- cubic B3Ca4LiN6 (Im-3m), Si(B) center, 1 out of 6: AM05 cell spin magnetic moment 0.999 μB, largest atomic spin magnetic moment 0.341 μB
- monoclinic Cu2Li2O6Te (C2/m), Hg(Li) center, 1 out of 8: GGA-PBEsol (remark: doubtful) largest atomic spin magnetic moment 0.513 μB